DFT results

At the PBEsol on r2SCAN geometries level, one impact of a neutral 25 eV Xe atom on pristine Si(100) in the p(2×2) asymmetric-dimer structure (incident perpendicular to a 0 K slab, targeted 0.1 Å from the uppermost Si atom, undeflected path passing 0.10 Å from a top Si atom and 1.82 Å from one 1.4 Å below the top, at the instant of peak force on the projectile) (remark: not checked against measurements; one trajectory, not a mean) shows a potential energy (relative to the slab at rest and the projectile far away) of 3.67 eV.